According to PBEsol, Ga2Al2NAs3 in P-4m2 has a median of the optical transition energies of 4.157 eV.
According to MS-PBEl, zirconium copper arsenide (Zr₂CuAs₂) in P6₃/mmc, No. 194 has a volume per atom of 18 Å3/atom.